Calculated properties

compound  space group  system  method  remark  integrated spin magnetization in the atom's Voronoi volume [electrons]
HfO2  Pca21  F on O's site next to Si on Hf's site, charge 0, spin 1/2, on the O site with 3 Hf at a mean 2.10 Å, about C1 symmetry, nucleus: F with 2 Hf at 2.07 to 2.17 Å, part of the defect, 2.63 Å from the atom with the most spin  r2SCAN on HSE06 geometries  this charge is never the stable one; the electron may be partly the host's own  0.039
4H-SiC  P63mc, #186  Ti_Si–Cl_C, 4H polytype, charge 0, spin 1/2, on the quasi-cubic site of C and the quasi-cubic site of Si, about Cs symmetry, nucleus: Si with 4 C at 1.83 to 1.90 Å, 3.23 Å from the atom with the most spin, mean of 2 alike  DD-PBE0 on HSE06 geometries  the ground state is unsure  0.006
monoclinic ZrO2  P21/c  Nb on Zr's site next to a vacancy of O, charge +2, spin 1/2, on the O site with 3 Zr at a mean 2.09 Å, about C1 symmetry, nucleus: Zr with 6 O at 2.04 to 2.24 Å, 3.57 Å from the atom with the most spin  PBEsol on HSE06 geometries  -  0.077
ordered Hf0.5Zr0.5O2  Pc, #7  W_Hf–La_Zr, polar orthorhombic phase, Hf and Zr in alternate (001) planes, charge -2, spin 3/2, about C1 symmetry, nucleus: Zr with 7 O at 2.05 to 2.22 Å, 3.48 Å from the atom with the most spin  DD-PBE0 on HSE06 geometries  -  0.011
Si  -  Se_Si–Au_Si, charge +1, spin 1, about C3v symmetry, nucleus: Si with 4 Si at 2.35 to 2.36 Å, 7.71 Å from the atom with the most spin, mean of 6 alike  PBEsol on HSE06 geometries  the ground state is unsure  0.017